WCl5 + SiH2I2 → WCl4I + SiH2ClI (gas-phase ligand exchange); transition-state theory with Eckart tunneling on ωB97M-V//ωB97X-D3(BJ) (remark: not checked against measurements; strong spin-orbit coupling is left out); log10 of the reaction probability per collision (100 °C, high-pressure limit) -13.7; log10 of the reaction probability per collision (200 °C, high-pressure limit) -12.1; log10 of the reaction probability per collision (300 °C, high-pressure limit) -11.0; log10 of the reaction probability per collision (400 °C, high-pressure limit) -10.2
α-cristobalite SiO2(101) terminated by 4.9 non-geminal single silanol groups per nm², reaction O-Ru(C5H5)* + H2 → O-RuH* + CpH (co-reactant's ligand exchange; following O-H* + RuCp2 → O-Ru(C5H5)* + CpH; the grafted Ru is bonded to one O and one OH of the surface), 1.63 nm² supercell; transition-state theory on HSE06-D3(BJ)//r2SCAN+rVV10 (remark: r2SCAN+rVV10 missed its lab check on barriers; a spin crossing wasn't calculated; the products lie above the transition state); log10 of the rate of crossing the barrier in s⁻¹ (from the gas at 1 Torr, per free site, 100 °C) -13.5; log10 of the rate of crossing the barrier in s⁻¹ (from the gas at 1 Torr, per free site, 200 °C) -10.0; log10 of the rate of crossing the barrier in s⁻¹ (from the gas at 1 Torr, per free site, 300 °C) -7.7; log10 of the rate of crossing the barrier in s⁻¹ (from the gas at 1 Torr, per free site, 400 °C) -6.0; log10 of the rate constant of crossing the barrier in s⁻¹ (from the adsorbed state, 100 °C) -8.1; log10 of the rate constant of crossing the barrier in s⁻¹ (from the adsorbed state, 200 °C) -3.7
one B atom on free-standing pristine monolayer h-BN; HSE06-D3(BJ) on r2SCAN+rVV10 geometries (remark: barely checked against measurements); binding energy (at its deepest site, against the free atom, positive if bound) 0.59 eV
the aqueous oxidation of the Si-Si bond of SiH(OH)2-SiH3 (a cluster model of silicon) by HO2⁻, 3 further explicit waters, etchant at 1 mol/L, multistep oxidation; ωB97M-V/C-PCM//B3LYP-D4 (remark: this method missed its lab check); Gibbs energy barrier at 25 °C (largest rise from the reactants or any minimum reached first) 26.0 kJ/mol; log10 of the Eyring rate per bond in s⁻¹ (25 °C, 1 mol/L of etchant) 8.2
HfO2-on-SiO2 dielectric stack on the (110) surface of silicon, Hf atom (bonded to 5 O at 1.91 to 2.17 Å; 2.3 Å into the amorphous HfO2 from the SiO2/HfO2 interface nearest the channel's upper face) in a stack; HSE06 (remark: one small model of the interface); intrinsic-atomic-orbital (IAO) charge of Hf (ground state) 1.61 e
monoclinic HfO2 (P21/c), Ti on Hf's site, charge -2, spin 1, about C1 symmetry, nucleus: Ti with 7 O at 2.14 to 2.34 Å, part of the defect and with the most spin; HSE06; net spin on the atom (in its Voronoi cell) 1.616 electrons; net s spin on the atom (in its PAW sphere) 0.008 electrons; net p spin on the atom (in its PAW sphere) 0.011 electrons; net d spin on the atom (in its PAW sphere) 1.516 electrons
bare Cu(111), reaction triazole → C2H3N3* (with its ring open; triazole = 1,2,4-triazole), 0.88 nm² cell, gas at 10 Pa; transition-state theory on optB88-vdW//r2SCAN+rVV10 (remark: r2SCAN+rVV10 missed its lab check on sticking probabilities; with estimated vibrations); log10 of the net rate per site in s⁻¹, ignoring competing reactions (150 °C) -10.5; log10 of the net rate per site in s⁻¹, ignoring competing reactions (250 °C) -8.4; log10 of the net rate per site in s⁻¹, ignoring competing reactions (350 °C) -6.9; log10 of the net rate per site in s⁻¹, ignoring competing reactions (450 °C) -6.4
Ca2 In1 Pd2 (No. 15), r²SCAN geometry, b < c < a setting; HSE06; mean Fermi velocity 6.84 ×10⁵ m/s
a-TiO2 with a surface OH coverage of 4.1 per nm², reaction [C4H12NSi]* + Ru(tmm)(CO)3 → [C4H12NSi]Ru(tmm)(CO)2* + CO (Ru(tmm)(CO)3 = tricarbonyl(trimethylenemethane)ruthenium) at a full inhibitor layer of bis(dimethylamino)dimethylsilane (bound by SiMe2(NMe2)2 + H* → SiC4H12N* + C2H7N; 2.0 per nm²), less one molecule per cell,, A = 1.46 nm², P = 10 Pa; transition-state theory on HSE06-D3(BJ)//r2SCAN+rVV10 (remark: not checked against measurements; an unconfirmed saddle; one patch of a glass that a learned potential made; with estimated vibrations); log10 of the rate constant of the reaction from the adsorbed state in s⁻¹ (250 °C) -8.8
fluorinated wurtzite ZnO(10-10), with 11.9 F per nm², ligand transfer F* + AlCl3 → Cl* + AlFCl2, which hands Cl to a top Zn atom (originally bonded to 4 F and 1 O), 1.34 nm² cell; r2SCAN+rVV10 (remark: not checked against measurements; a ligand has nearly transferred in the adsorbed state; the surface is metastable, as it has a lower form); adsorption energy before reaction (negative if bound) -2.24 eV
3C-SiC (F-43m), Rh on Si's site, charge +1; HSE06 (remark: from a small supercell, whose images affect the defect strongly); on-site force constant of Rh (in any direction) 21.0 eV/Å²
Zr (P63/mmc), slip by 1/3[-12-10] on (10-10), under 2% tensile biaxial strain in the plane; PBEsol on r2SCAN geometries (remark: not checked against measurements); unstable stacking fault energy (relaxed only along the normal) 288 mJ/m²
gaseous Pd(OAc), name: (acetato)palladium; ωB97M-V//ωB97X-D3(BJ) (remark: not checked against measurements); adiabatic ionization energy 8.62 eV; adiabatic electron affinity (the anion is rearranged) 1.35 eV; anion vertical detachment energy (the anion is rearranged) 2.33 eV
antipolar orthorhombic (Pbca) ZrO2 doped with 12.5 cat.% Bi, charge-compensated by oxygen vacancies on 3.12% of the O sites, zero pressure, one Zr28Bi4O62 SQS; PBEsol (remark: not checked against measurements); shortest edge of the pseudocubic cell 5.077 Å; middle edge of the pseudocubic cell 5.145 Å; longest edge of the pseudocubic cell 5.286 Å
electron-impact ion-pair formation from gas-phase BI2 giving BI⁺ and I⁻; r2SCAN-D4//ωB97X-D3(BJ) (remark: not checked against measurements); thermochemical threshold energy at 0 K 8.44 eV
scission of surface-bound Si(CH3)2 into surface-bound SiCH3 and CH3 on Ru(0001); harmonic transition-state theory on optB88-vdW//rev-vdW-DF2 (remark: the same calculation in rev-vdW-DF2 missed its lab check on barriers); log10 of the forward rate constant in s⁻¹ (200 °C) 10.5; log10 of the forward rate constant in s⁻¹ (300 °C) 10.9; log10 of the forward rate constant in s⁻¹ (400 °C) 11.2; log10 of the backward rate constant in s⁻¹ (300 °C, per site at unit coverages) 6.4
amorphous sp²-bonded BN, one NH3 molecule, at one cell's bottleneck, in a ring of 8 B and 8 N atoms, centred 2.24 Å from the nearest atom of the undisturbed glass, closest contact H to N 2.07 Å; transition-state theory on r2SCAN+rVV10 (remark: not checked against measurements; the glass is a bond-switching model; may hold only below about 10^-11 Pa; for the intact gas, which may also react with the glass; a lower path may be missing; uncertain by an order of magnitude or more; a real film may be far more permeable); log10 of the permeability in mol/(m s Pa) (that cell's, dilute gas, 25 °C) -41.5
Mo (110), bare, reaction MoO2Cl2 → MoO2Cl* + Cl* at a full inhibitor layer of hexafluoroacetylacetone (enol) (bound by Hhfac → C5HO2F6* + ½ H2; 2.6 per nm²), less one molecule per cell,, surface cell area 1.54 nm²; rev-vdW-DF2//r2SCAN+rVV10 (remark: not checked against measurements); transition-state energy (relative to the separated reactants) -3.25 eV; activation barrier (from the adsorbed state) 0.07 eV; reaction energy (from the separated reactants to the adsorbed products) -3.42 eV
ZnO (hexagonal, P63mc) with 6.25% Se occupancy on the O site (2.6×10²¹ cm⁻³), periodic neutral impurities, r2SCAN lattice of the undoped host, spin-orbit coupling neglected; r²SCAN (remark: not checked against measurements; the valence band edge is ill-defined); theoretical mean energy of the second-lowest impurity band in the gap (above the valence band edge) 0.35 eV; theoretical bottom of the second-lowest impurity band in the gap (above the valence band edge) -0.040 eV; theoretical top of the second-lowest impurity band in the gap (above the valence band edge) 0.66 eV; filling of the second-lowest impurity band in the gap 100 %; share on Se of the second-lowest impurity band in the gap 31 %; share on Se's neighbors of the second-lowest impurity band in the gap 25 %
gas-phase reaction Ru(CO)4 → Ru(CO)3 + CO; a collision-limit estimate on ωB97M(2)//PBE0-D3(BJ) with Lindemann falloff (remark: not checked against measurements); log10 of an upper bound on the rate constant in s⁻¹ (300 °C, in 100 Pa of N2) 1.6
gas-phase dissociation Ir(allyl)(CO)3⁻ (rearranged) → Ir(CO)3 + allyl⁻; ωB97M-V//ωB97X-D3(BJ) (remark: not checked against measurements); dissociation energy at 0 K 3.07 eV
slab model of the monoclinic Hf0.5Zr0.5O2 (-111) surface (P21/c, free-standing, 5 cation layers), alternating planes of hafnium and zirconium, uptake of 4 H2O per 44 Å² cell on each face; r2SCAN+rVV10 (remark: this method missed its lab check); surface energy (mean of both faces, relative to the crystal and free H2O at 0 K) -0.40 J/m²; energy change from the bare film (per H2O taken up, negative if favorable) -1.253 eV
amorphous In-Ga-Zn oxide (In:Ga:Zn = 1:3:2), O atom (bonded to 3 Ga and 1 Zn; to 2 Ga and 1 Zn without the defect; 3.76 Å from the defect) at interstitial H (charge -1; as a hydroxyl; nearest metals Ga at 2.4 Å, Zn at 2.6 Å, In at 3.0 Å, Ga at 3.1 Å and Zn at 3.3 Å); r²SCAN (remark: such values missed their lab check; a learned potential made the glass; metals trap two of the electrons, and in HSE06 such forms are almost never as stable as charge +1; includes a lasting rearrangement of the glass); quadrupole coupling C_Q of ¹⁷O 3.05 MHz; field-gradient asymmetry η 0.85
the aqueous equilibrium [Hf(C2O4)(OH)2(H2O)3] + C2H2O4 ⇌ [Hf(C2O4)2(H2O)4] + H2O, ligand, in any protonation state: oxalate; ωB97M-V/SMD//B3LYP-D4 with no outer waters (remark: not checked against measurements, and ωB97M-V/SMD's mean absolute error on binding constants is 8.1 log units); log10 of the equilibrium constant at 25 °C 11.2; standard Gibbs energy of reaction at 25 °C -64.0 kJ/mol